Calculations on a neutral palladium antisite on the calcium site (10-fold site) in rhombohedral Ca3Pd2 (space group R-3) (supercell of 30 atoms) with r²SCAN yield a mean outward shift of the defect site's first shell of neighbours of -0.115 Å and a largest shift of a host atom of 0.203 Å. With r²SCAN, we obtain for a neutral vacant titanium site in tetragonal ScTi2Al4 (space group I4/mmm) (supercell of 28 atoms) a mean outward shift of the defect site's first shell of neighbours of -0.037 Å and a largest shift of a host atom of 0.098 Å. Calculations on a neutral vacant gallium site in tetragonal SrAg3Ga (space group I4mm) (supercell of 25 atoms) with r²SCAN yield a mean outward shift of the defect site's first shell of neighbours of -0.565 Å and a largest shift of a host atom of 1.048 Å. With r²SCAN, we obtain for a neutral hafnium antisite on the titanium site (next to 6 N) in rhombohedral Hf2Ti2CN3 (space group R3m) (supercell of 32 atoms) a mean outward shift of the defect site's first shell of neighbours of 0.026 Å and a largest shift of a host atom of 0.044 Å. With r²SCAN+D3(BJ), we obtain for a neutral S vacancy (site 2 of 5) in Hf2Zr2TaS10 (space group P-3m1) (45-atom cell) a mean outward shift of the defect site's first shell of neighbours of 0.412 Å and a largest shift of a host atom of 0.440 Å. Calculations on a neutral vacant molybdenum site in orthorhombic TiMo2NbS8 (space group Imm2) (supercell of 24 atoms) with r²SCAN+D3(BJ) (remark: doubtful: the cell, or its vacuum, may be too small for this result) yield a mean outward shift of the defect site's first shell of neighbours of 0.102 Å and a largest shift of a host atom of 0.635 Å. With r²SCAN, we obtain for a neutral Sc vacancy (site 2 of 2) in Y2Sc4AlN7 (space group R-3m) (42-atom cell) a mean outward shift of the defect site's first shell of neighbours of 0.170 Å and a largest shift of a host atom of 0.198 Å. Calculations on a neutral vacant lanthanum site (12-fold site) in tetragonal La5Ag2Sb (space group I4/mcm) (supercell of 32 atoms) with r²SCAN yield a mean outward shift of the defect site's first shell of neighbours of -0.084 Å and a largest shift of a host atom of 0.587 Å.